We ran r2SCAN on the (10-11) hexagonal CeCo3B2 surface (P6/mmm, No. 191) (top layer Co, then B) and found that its WF is 3.95 eV.

When the (111) cubic Hf3Zn3N surface (Fd-3m, No. 227) (top layer 3 Zn, then 3 Hf) is calculated with r2SCAN, the WF is 4.19 eV.

When the (100) cubic Tb3Cu3Sb4 surface (I-43d, No. 220) (top layer half a plane of Tb2Cu2, then 2 Sb) is calculated with r2SCAN (remark: 4f levels left out), the energy of occupied surface states above the valence band maximum is 0.17 eV and the isotropic part of the surface stress tensor (positive for tension) is 0.1 N/m.

When the (11-20) hexagonal CdS surface (P63mc, No. 186) (top layer CdS, then CdS, from the bulk band edges) is calculated with r²SCAN+rVV10, the IP is 6.33 eV. Measurements on CdS (phase not stated) find an ionisation energy of 7.26 eV (photothreshold).

When v_H in monoclinic C10H14N8O4S2 (P21/c, No. 14) (Wyckoff 4e, x = 0.43, y = 0.11, z = 0.42, equilibrated with the competing phases the compound would decompose into) is calculated with r²SCAN+rVV10 with HSE06 band edges, the E_form at the VBM (q = +2) is 1.16 eV, the E_form at the VBM (q = +1) is 0.47 eV, the E_form at the VBM (q = 0) is 1.06 eV and the E_form at the VBM (q = -1) is 3.79 eV.

When the (01-15) delafossite CuRhO2 surface (R-3m, No. 166) (top layer half a plane of Cu, then RhO2) is calculated with r2SCAN, the vertical relaxation of surface copper (negative towards the centre of the slab) is -0.73 Å.

When the (100) cementite-type Cr3C surface (top layer Cr, then C) is calculated with r2SCAN, the magnetic moment within the atomic spheres of the uppermost Cr atoms is 3.05 μB.

When a neutral As vacancy in LaCo2AsN (Cmcm) (As-rich) is calculated with r2SCAN, the ΔEf is 3.21 eV.

When a neutral La vacancy in LaCu2Ge2 (I4/mmm) (La-rich) is calculated with r2SCAN, the unrelaxed defect formation energy is 4.86 eV and the net magnetic moment change Δμ is 0.0 μB.

We ran r2SCAN on the (010) monoclinic CuBSeS surface (Cc, No. 9) (top layer S, then B) and found that its surface energy γ is 0.27 J m-2.

We ran r²SCAN+rVV10 on monoclinic Tl4ThS4 (C2/m, No. 12) and found that its V/N is 28.5 Å³ per atom.

We ran r2SCAN on the (110) orthorhombic La3SbO7 surface (Cmcm, No. 63) (top layer half a plane of O, then O, from the bulk band edges) and found that its IP is 5.64 eV.